Calculations on the gas-phase proton-transfer ligand exchange between CuI and (CH3)2NNH2 forming Cu(CH3N(CH3)NH) + HI with CCSD(T)//ωB97X-D3(BJ) (remark: the same calculation in ωB97M-V missed its lab check on transition metals' reaction enthalpies) yield an enthalpy change of the reaction at 298 K of 146.7 kJ mol⁻¹.
Calculations on the homogeneous gas reaction in which BBr3 and SiCl4 swap ligands to yield BBr2Cl and SiBrCl3 with r2SCAN-D4//ωB97X-D3(BJ) (remark: not checked against measurements) yield an enthalpy change of the reaction at 298 K of -3.6 kJ mol⁻¹.
With ωB97M-V//ωB97X-D3(BJ), we obtain for the gas-phase abstraction Ru(C2H5)Cp(CO)2 + F → Ru(CH3CH)Cp(CO)2 + HF (remark: this method missed its lab check on transition metals' reaction enthalpies) an enthalpy change of the reaction at 298 K of -156.6 kJ mol⁻¹, a free enthalpy of reaction ΔrG at 100 °C and 1 bar of -167.3 kJ mol⁻¹, a free enthalpy of reaction ΔrG at 200 °C and 1 bar of -170.1 kJ mol⁻¹, a free enthalpy of reaction ΔrG at 300 °C and 1 bar of -172.9 kJ mol⁻¹ and a free enthalpy of reaction ΔrG at 400 °C and 1 bar of -175.8 kJ mol⁻¹.
Calculations on the gas-phase oxidative addition Ir(Me-amd)(CO) + SiH2Cl2 → Ir(Me-amd)(SiH2Cl)Cl(CO) (Me-amd: N,N'-dimethylacetamidinate) with ωB97M-V//ωB97X-D3(BJ) (remark: this method missed its lab check on transition metals' reaction enthalpies) yield an enthalpy change of the reaction at 298 K of -206.9 kJ mol⁻¹, a free enthalpy of reaction ΔrG at 100 °C and 1 bar of -136.9 kJ mol⁻¹, a free enthalpy of reaction ΔrG at 200 °C and 1 bar of -117.5 kJ mol⁻¹, a free enthalpy of reaction ΔrG at 300 °C and 1 bar of -98.1 kJ mol⁻¹ and a free enthalpy of reaction ΔrG at 400 °C and 1 bar of -78.9 kJ mol⁻¹.
With CCSD(T)//ωB97X-D3(BJ), we obtain for the protonolysis reaction AlH(C2H5)2(g) + H2(g) → AlH2(C2H5)(g) + C2H6(g) an enthalpy change of the reaction at 298 K of -22.1 kJ mol⁻¹.
Calculations on the gas-phase metathesis of RhCl3 with SiH3N(CH3)2 to form Rh(N(CH3)2)Cl2 and SiH3Cl with PBE0-D3(BJ)//ωB97X-D3(BJ) (remark: not checked against measurements; a ground state's spin is unsure) yield an enthalpy change of the reaction at 298 K of -96.2 kJ mol⁻¹.
With ωB97M-V//ωB97X-D3(BJ), we obtain for gas-phase abstraction from BCl3 by GeH3 to form BCl2 and GeH3Cl an enthalpy change of the reaction at 298 K of 96.9 kJ mol⁻¹, a free enthalpy of reaction ΔrG at 100 °C and 1 bar of 91.4 kJ mol⁻¹, a free enthalpy of reaction ΔrG at 200 °C and 1 bar of 90.0 kJ mol⁻¹, a free enthalpy of reaction ΔrG at 300 °C and 1 bar of 88.7 kJ mol⁻¹ and a free enthalpy of reaction ΔrG at 400 °C and 1 bar of 87.4 kJ mol⁻¹.
With PW6B95-D3(BJ)//ωB97X-D3(BJ), we obtain for the gas-phase abstraction pathway from AlH(CH3)2 + F to Al(CH3)2 + HF an enthalpy change of the reaction at 298 K of -208.3 kJ mol⁻¹.